DFT (PBEsol) predicts that the Σ13 (510)[001] symmetric tilt grain boundary in rock-salt MgO (remark: from thin grains and few k-points, so it can be tenths of an eV off) has a highest occupied level relative to the bulk valence band maximum of 0.01 eV and a lowest empty level relative to the bulk conduction band minimum of -1.09 eV.